Computed values

Compound, Space group, Case, Functional, Remark, Result, experiment
YTe (yttrium monotelluride), P63/mmc, -, LDA, -, bulk modulus 73 GPa, YTe (phase not stated): bulk modulus = 67 GPa
GeSiO4, Fmmm, at 6 GPa, r2SCAN, -, computed smallest direct gap 4.828 eV, -
ZrBa2Te4, I4/mmm, (001) plane strained biaxially by -2.4%, PBE, -, volume 38.1 Å³/atom, -
HfSO4, -, sheet, PW91, doubtful: the gap is so narrow that the bands may be crossed or inverted, computed band gap 0.05 eV, -
WAsBr, P-6m2, at 2 GPa, rev-vdW-DF2, -, volume 19.2 Å³/atom, -
VOCl, -, "sheet, +1.2% biaxial strain in its plane", PBEsol, -, mean distance to the nearest neighbour 2.094 Å; height between the outermost atoms 4.899 Å; shortest distance from Cl to its first shell of neighbours 2.347 Å; longest distance from Cl to its first shell of neighbours 2.347 Å, -
TiP, Fm-3m, -, WC, -, density of states within about 0.2 eV of the Fermi level 0.659 states/eV per atom; mean Fermi velocity 5.039 10⁵ m/s, -
CeTh2O6, Immm, uniaxially strained by -0.8% along [001], r2SCANh, -, computed band gap 3.08 eV, -
AlSc3N4, Cm, -, r2SCAN, -, density 3.590 g/cm³; mean distance to the nearest neighbour 2.050 Å; lattice constant a 10.90 Å; lattice constant b 3.587 Å; lattice constant c 6.333 Å; β of the conventional cell 125.5 °, -
Al7As6Sb, I-4m2, -, LDA, doubtful, hole mass (harmonic mean over directions) 0.274 m_e, -
SnVS4, Cmmm, at 0.5 GPa, LDA, -, density of states within about 0.2 eV of the Fermi level 0.483 states/eV per atom; spin polarisation near the Fermi level 53.33 %; largest spin moment on one atom 0.872 μB, -
Sn2CdMgO6, R3, (0001) plane strained biaxially by +2%, HSE06@PBE, -, computed smallest direct gap 2.979 eV, -